WSSe/WS$_2$ van der Waals heterostructure
functional: r2SCAN+rVV10
binding energy between the layers: 18.0 meV Å⁻²
van der Waals gap: 3.52 Å
interlayer dipole step: -0.0425 eV